Calculated properties

compound & space group & method & shear modulus [GPa] & Young's modulus [GPa] \\
\hline
barium strontium platinum hydride (BaSr₂Pt₃H₁₂) & C2/c & r2SCAN+rVV10 & 18 & 48 \\
palladium oxide (PdO₂) & Pbcn & r2SCAN+rVV10 & 71 & 184 \\
LaLu(BO3)2 & P-1 & r²SCAN & 50 & 128 \\
LaY3Rh3PtSbTe3 & P63mc & r2SCAN+rVV10 & 42 & 110 \\